Simulation summary

Compound; System; Method; Remark; Thermodynamically stable charge state for all Fermi levels in the Si0.5Ge0.5 gap [e]
O vacancy near the interface of SiO2 on Si-strained Si0.5Ge0.5(001); 3.0 Å from interface 2 in a-SiO2, coordinated by 2 Si; r2SCAN; "one site in one model; shallow levels aren't counted"; 0.00